Simulation summary

AlIr (Pm-3m), isolated [110] nanowire with a diameter of 1.84 nm, made, 84-atom Al42Ir42 repeat unit
functional: PBEsol on rescaled r2SCAN geometries
remark: this method missed its lab check on elements' work functions
work function: 4.50 eV

one Cr atom on free-standing graphene with a single C vacancy, at 4% biaxial tension, where it lands, in a periodic sheet of 71 atoms
functional: r2SCAN+rVV10
work function (on the atom's side): 4.22 eV